DFT results

aqueous-phase scission of the indium–oxygen bond in In(OH)2(H2O)-OIn(OH)2(H2O) (a molecular model for In2O3) by the F⁻ ion, 3 further explicit waters, etchant at 1 mol/L, a path on which the metal first binds the new group
functional: PBE0-D3(BJ)/SMD//B3LYP-D4
remark: this method missed its lab check; the metal has fewer neighbors than in many solids, so may react far more easily than its film; the metal may hold too few waters; ωB97M-V's barriers on metals are below measured ones; forms with a further bridge, which can be much lower, were left out
Gibbs energy barrier at 25 °C (largest rise from the reactants or any minimum reached first): 31.2 kJ/mol
log10 of the Eyring rate per bond in s⁻¹ (25 °C, 1 mol/L of etchant): 7.3

the reaction SiHF2* → SiHF* + F* on Ni/Si-terminated NiSi(010) (axes b < a < c)
functional: r2SCAN+rVV10//rev-vdW-DF2
remark: not checked against measurements
reaction energy (each species adsorbed separately): -0.69 eV

surface reaction Al(CH3)2(ads) + MoCl4(ads) → Al(CH3)2Cl(ads) + MoCl3(ads) on Mo(110)
functional: RPBE//rev-vdW-DF2
remark: close to its periodic image, so may depend on the cell's size; only an estimate, as no saddle converged; the top lies below the separated reactants or products
activation barrier from the separately adsorbed reactants: 0.52 eV

tetragonal Hf0.5Zr0.5O2 in P42/nmc with La at 6.25% and Ga at 6.25% of the cation sites and O vacancies at 3.12% of the O sites for charge neutrality, stress-free, one quasi-random Hf14Zr14La2Ga2O62 cell
functional: PBEsol
remark: not checked against measurements
shortest edge of the pseudocubic cell: 5.087 Å
middle edge of the pseudocubic cell: 5.124 Å
longest edge of the pseudocubic cell: 5.150 Å

clean α-Al2O3(0001), Zr atom (bonded to 3 N and C, and to 3 O of the surface) of intact adsorbed ZrCp(NMe2)3, coverage 0.73 per nm²
functional: PBEsol ΔSCF on r2SCAN+rVV10 geometries
remark: its lab check passed, but had no case like this; partly dissociated, with a bond stretched by over 18%; its calibration, in a metal, may not carry over; at best metastable, as a reacted form is lower; less sure for a transition metal in a compound
core-level Zr 3d5/2 binding energy (from the vacuum level of the adsorbate-free surface, calibrated to one measured line): 186.43 eV

a-SiO2 with a surface OH coverage of 4.1 per nm², bis(acetylacetonato)dicarbonylruthenium adsorbed on a full inhibitor layer of acetic acid (bound by AcOH + OH* → C2H3O2* + H2O; 3.4 per nm²), less one molecule per cell,, 1.45 nm² cell
functional: r2SCAN+rVV10
remark: not checked against measurements; one patch of a glass that a learned potential made; the slab has a lower form
molecular adsorption energy (negative if bound): -0.99 eV

trisilicon tetranitride, nitrogen recoil atom, β-Si3N4 structure, off the threefold axes, bonded to 3 Si, 182-atom cell at 0 K, kicked about 3° off the line of one of its bonds, away from that neighbour, 54° from pointing at a bonded neighbour, 93° from the c axis, on a line that passes 0.2 Å from the N atom 4.2 Å ahead, one trajectory after a recoil of 20.6 eV
functional: r2SCAN molecular dynamics
number of vacant N sites left: 1
number of vacant Si sites left: 0.00
number of atoms left out of place (interstitial, shifted or on another element's site): 1
number of atoms that took a like atom's site: 1
final distance of the struck atom from its site: 3.9 Å

charge-compensated Al/Sc co-doped polar orthorhombic ZrO2 (Pca2_1) with Al on 3.12% and Sc on 3.12% of cation sites and vacancies on 1.56% of O sites, stress-free, one quasi-random Zr30AlScO63 cell, uniform polarization reversal through the tetragonal structure
functional: PBEsol
remark: not checked against measurements
switching barrier: 39.2 meV per formula unit
energy of the reversed state relative to the start, with the dopants left in place: 29.4 meV per formula unit
spontaneous polarization (half the charge switched along c): 48.0 μC/cm²

dissociation of gas-phase GaFBr⁺ into GaF⁺ and Br
functional: ωB97M-V//ωB97X-D3(BJ)
remark: not checked against measurements
dissociation energy at 0 K: 3.39 eV

gas-phase dissociative ionization e⁻ + Sn(OH)(dmap) → Sn(dmap) + OH⁺ + 2 e⁻, dmap: 1-dimethylamino-2-propoxo
functional: r2SCAN-D4//ωB97X-D3(BJ)
remark: not checked against measurements
thermochemical threshold energy at 0 K: 17.05 eV

amorphous InGaZnO4, O atom (bonded to 2 In and 1 Ga; 1.77 Å from the defect) at an O vacancy holding one H (charge -1; as H on metal; the missing O was bonded to 3 In; nearest metals In at 1.9 Å, In at 2.0 Å, In at 2.2 Å, Zn at 3.0 Å and In at 3.1 Å)
functional: r²SCAN
remark: not checked against measurements; a learned potential made the glass; it may ionize in a larger cell; metals trap two of the electrons, and in HSE06 such forms are almost never as stable as charge +1; without the cell's charged background, about 0.2 eV higher per unit of positive charge; with the core hole its sign may differ
initial-state O 1s binding-energy shift (relative to its element's mean in the defect-free film): -0.07 eV
initial-state O 1s binding-energy shift (relative to the same atom without the defect): 0.13 eV

non-crystalline Ga-Zn oxide of metal composition Ga:Zn = 1:5, metal atom (of those within 4 Å) whose 1s level changes most at an O vacancy (charge +2)
functional: LAK ΔSCF on r2SCAN geometries
remark: not checked against measurements; a learned potential made the glass; some sites include a lasting rearrangement of the glass
scatter (1σ) of the core-level Zn 2p binding-energy shift (over 7 sites where that is Zn): 0.49 eV